DFT results

tetragonal BaFeSi4O10 [P4/ncc, #130]
functional: BEEF-vdW, Reuss's bound, as under hydrostatic pressure
bulk modulus: 76 GPa
expt.: bulk modulus 62 GPa (gillespite I (tetragonal), single crystal, isothermal, static compression)